Calculated properties

Within r²SCAN+rVV10, a wurtzite Al0.67Sc0.33N(0001) capacitor with Zr(0001) electrodes under short-circuit boundary conditions (8 cation planes thick, ordered alloy with zigzag chains of the rarer cation, hcp Zr strained to fit the film, single domain, at the interface that the polarization points away from) (remark: not checked against measurements; an interface reacted) is found to have a N_contacts/A for Sc(film)–Zr(electrode) of 10.9 per nm², a d_min(Sc_film–Zr_electrode) of 3.04 Å and an avg. contact length, film Sc to electrode Zr of 3.05 Å.